Simulation summary

PBEsol ΔSCF on HSE06 geometries run on heterostructure of Al2O3 on 4H-SiC with (0001) substrate orientation, O atom (bonded to 1 C at 1.44 Å and 1 Al at 1.74 Å with an angle of 139°; 2.5 Å from the defect's centre; 0.5 Å into the amorphous Al2O3 from the interface at the C face (000-1) of 4H-SiC) at an O vacancy (charge -2; 1.8 Å into the amorphous Al2O3 from the interface at the C face (000-1) of 4H-SiC) in a stack (remark: atoms' shifts narrowly missed their lab check; one small model of the interface) finished: O 1s core-level shift with respect to the mean binding energy in the interior of a-Al2O3 without the defect = -1.12 eV, oxygen 1s chemical shift excluding final-state screening, referred to the average photoemission line inside the amorphous Al2O3 film without the defect = -0.21 eV, O 1s binding energy shift arising from final-state effects, relative to the average line inside the amorphous Al2O3 in the absence of the defect = -0.91 eV
hybrid DFT (HSE06) run on sapphire (Al2O3), complex of a F atom occupying an O lattice site and a F atom occupying an O lattice site (F_{O}–F_{O}), charge +1, spin 1/2, about C2 symmetry, nucleus: O with 4 Al at 1.80 to 1.99 Å, 1.8 Å from the atom with the most spin, mean of 2 alike, the higher in isotropic coupling's size of 2 such (remark: this charge is never the stable one) finished: ¹⁷O isotropic hyperfine coupling constant = -12.6 MHz, A_dip(¹⁷O) (A∥ = A_iso + 2A_dip) = -1.13 MHz, nuclear quadrupole coupling constant of ¹⁷O = 2.63 MHz, EFG asymmetry parameter η = 0.41, local spin population from Voronoi analysis = 0.006 electrons, l = 0 projected spin population in the atom's PAW sphere = 0.001 electrons
PBEsol ΔSCF on r2SCAN+rVV10 geometries run on hydroxylated (-111) face of monoclinic-phase ZrO2 bearing 4.5 bridging OH groups per square nanometer, N atom (bonded to 2 C and Hf, and to Zr of the surface; one of 2 alike) of intact adsorbed Hf(NMe2)4, coverage 0.75 per nm² (remark: its lab check passed, but had no case like this; a bond of the surface opens) finished: EB(N 1s) (adsorbate-free surface E_vac = 0, calibrated to one experimental line) = 402.60 eV
RPBE on r2SCAN geometries run on B atom inserted into amorphous Ru50Ti50, relaxed from the largest voids, mean over sites (remark: not checked against measurements; a learned potential made the glass; an estimate, as the glass settled further at some sites) finished: solution energy relative to bulk B = -0.68 eV, saddle-point solution energy of the lowest-barrier hop vs. bulk B = 0.07 eV